With LDA, we obtain for tetragonal SrRuO₃ (P4/mbm, no. 127) a net moment of 0.29 μB per atom. In experiments on SrRuO3 (GdFeO3-type orthorhombic perovskite, Pnma), the saturation moment per atom is 0.32 μB (approximate). With PBE, we obtain for monoclinic Sr₄SbNbS₈ (C2/m, no. 12) (same cell size and shape as Ba₄SbNbS₈) a mean distance to the nearest neighbour of 2.685 Å and a mean distance from the Sr site to its 9 nearest neighbours of 3.418 Å. With B3LYP, we obtain for orthorhombic CsLuHf₂O₆ (Amm2, no. 38) (P = 1.5 GPa) a calculated band gap of 5.93 eV. With PET-MAD-S 1.6 (machine-learned potential), we obtain for trigonal In₃AlSbAs₃ (P3m1, no. 156) a bulk modulus of 55 GPa. With r2SCAN+D3(BJ), we obtain for orthorhombic Zr₃Ag₃Au₂ (Pmm2, no. 25) a calculated band gap of 0.00 eV. With PBEsol, we obtain for tetragonal PbSrTi₂O₆ (P4/mmm, no. 123) (same cell size and shape as BaSrTi₂O₆) a mean distance to the nearest neighbour of 2.132 Å and a mean distance from the Pb site to its 12 nearest neighbours of 2.797 Å. Calculations on monoclinic ordered MnSi₀.₅Ge₀.₅ (P2₁, no. 4) (under +3.38% shear between [100] and [010]) with PBE yield a density of states within about 0.2 eV of the Fermi level of 0.709 states/eV per atom, a spin polarisation near the Fermi level of -39.78 %, a largest spin moment on one atom of 1.159 μB, an energy relative to the unstrained cell of 5.499 meV/atom and a shear stress of 4.163 GPa. With PET-OMAD-S (machine-learned potential), we obtain for trigonal Pb₃C₂Ge (P3m1, no. 156) a lowest optical phonon at the zone centre (negative if imaginary) of 20.57 cm⁻¹. Calculations on a free-standing 2D crystal of WMo₂ReS₈ (strained -2.4% along both in-plane axes) with GFN1-xTB (tight binding) yield a density of states within about 0.2 eV of the Fermi level of 0.352 states/eV per atom, an energy relative to the unstrained cell of 12.55 meV/atom and a mean in-plane stress, positive in tension of -2.690 N/m. Calculations on tetragonal BaSrTi₂O₆ (P4/mmm, no. 123) (biaxially strained by -1% in the (110) plane) with r²SCAN yield a strain normal to the (110) plane of 0.593 %. Calculations on a free-standing 2D crystal of MoS₂ (in-plane uniaxial ε = +0.8%, ⊥ shortest lattice translation) with PBE yield a calculated smallest direct gap of 1.631 eV. Calculations on trigonal InGaPAs (P3m1, no. 156) (biaxially strained by -2.4% in the (0001) plane) with r²SCAN yield a calculated band gap of 0.35 eV.